First-principles data

Crystal	Space group	Method	Result
Y3Ni4Zn4	Immm	r2SCAN meta-GGA	Bader volume averaged over Y sites 15.4 Å^3; Bader volume averaged over Ni sites 18.4 Å^3; Bader volume averaged over Zn sites 16.3 Å^3
ThCr2Ge2	I4/mmm	r2SCAN meta-GGA	real part of the dielectric constant at a wavelength of 633 nm 14; imaginary dielectric function ε_2(633 nm) 23